Simulation summary

According to GGA-PBEsol, the (11-20) surface of InAl3BAs5 [R3m] (7.9 Å film) has an ionization potential of 5.1 eV.
According to HSE, a Pb3SnS3Se(11-20) slab [No. 160] (6.3 Å thick film) (remark: doubtful: the cell's symmetry or starting geometry may have kept it from a lower structure) has an ionization potential of 4.6 eV.
According to r²SCAN, a Fr2KYBr6(1 1 0) slab [No. 225] (16.5 Å thick film) has an ionization potential of 6.5 eV.
At the vdW-DF-cx level, a LiMgH3(11-20) slab [No. 148] (5.0 Å thick film) shows an ionization potential of 4.8 eV.
According to r²SCAN+D3(BJ), a 2D sheet of ordered Hf0.8Zr0.2S2 [No. 12] (number of layers: 2) has an ionization potential of 6.7 eV.
According to GGA-PBEsol, a Pb3Sn2S2Te3(0 1 0) slab [No. 8] (8.7 Å thick film) has an ionization potential of 4.6 eV.
According to HISS, a CaPdSeO6(11-20) slab [No. 149] (10.0 Å thick film) has an ionization potential of 8.2 eV.
At the HISS level, a slab model of the (010) surface of CaZrO3 (approximately 10 Å thick, indexed in the ordered unit cell, with Mg on the outermost Ca sites) shows an ionization potential of 6.7 eV.
At the HSE level, an ordered Cd0.2Zn0.8Se0.4Te0.6(11-20) slab [No. 160] (6.3 Å thick film) shows an ionization potential of 5.9 eV.
According to rVV10, a sheet of AsP [C2/m] (1 layer) has an ionization potential of 5.9 eV.
At the GGA-PBEsol level, a 2D sheet of InCrS3 shows an ionization potential of 6.0 eV.
According to GGA-PBEsol, the (11-20) surface of KIrSe2 [R-3m] (7.7 Å film) has an ionization potential of 3.7 eV.
At the HISS level, a 2D sheet of NiSe2 [No. 164] (1-layer) (remark: doubtful: this k-mesh is coarse for a metal) shows an ionization potential of 5.5 eV.
According to BLYP+D3(BJ), the (110) surface of Rb2MgCdF6 [Fm-3m] (9.0 Å film) has an ionization potential of 6.5 eV.
According to PBEsol+D3(BJ), a CsAuSe3(0 0 1) slab [No. 15] (14.1 Å thick film) has an ionization potential of 4.9 eV.
At the optB88-vdW level, a KHgS(0 0 1) slab [No. 12] (14.2 Å thick film) shows an ionization potential of 3.3 eV.
According to r²SCAN, an In2V2O7(1 1 0) slab [No. 12] (10.3 Å thick film) has an ionization potential of 5.7 eV.
At the GGA-PBEsol level, a KGeTe3(0 0 1) slab [No. 2] (19.6 Å thick film) shows an ionization potential of 3.8 eV.
According to PBEsol+D3(BJ), a GaAl2AsSb2(1 0 0) slab [No. 119] (8.5 Å thick film) has an ionization potential of 4.8 eV.
At the r²SCAN+D3(BJ) level, the (110) surface of KInSe [Cmcm] (11.8 Å film) shows an ionization potential of 4.0 eV.
According to r²SCAN+D3(BJ), the (110) surface of MgHgTe2 [I-42d] (9.1 Å film) has an ionization potential of 5.6 eV.
At the GGA-PBEsol level, the (010) surface of Ba3WO6 [C2/m] (9.1 Å film) shows an ionization potential of 4.9 eV.
According to HSE, a Ti2Te3(0 0 1) slab [No. 12] (17.3 Å thick film) has an ionization potential of 4.7 eV.
At the HLE17 level, the (010) surface of Rb2HOBr [P21/m] (11.0 Å film) shows an ionization potential of 5.7 eV.
At the rVV10 level, a sheet of CaI2 [R-3m] (2 layers) shows an ionization potential of 6.7 eV.
At the r²SCAN level, V_Hf^0 (next to 6 S) in a sheet of Hf2SnS5Se (27 atoms/cell) (remark: doubtful) shows an ionization potential of 6.5 eV.
At the r²SCAN+rVV10 level, the (101) surface of Y2Ti2O5S2 [I4/mmm] (11.1 Å film) shows an ionization potential of 5.0 eV.
According to r²SCAN, a HfSi2C3(1 0 0) slab [No. 44] (9.6 Å thick film) has an ionization potential of 4.5 eV.
At the GGA-PBEsol level, V_Se^0 (next to 2 Al and 1 Ga) in a sheet of GaAlSe3 (60 atoms/cell) (remark: doubtful) shows an ionization potential of 5.7 eV.
According to HSE, an ordered Cd0.5Zn0.5Se(1 0 0) slab [No. 31] (8.2 Å thick film) has an ionization potential of 6.4 eV.
According to r²SCAN, an ordered Ba0.2Ca0.8Te(1 0 0) slab [No. 12] (13.1 Å thick film) has an ionization potential of 5.1 eV.
According to HSE, a CsHgBrI2(0 1 0) slab [No. 11] (10.1 Å thick film) has an ionization potential of 6.6 eV.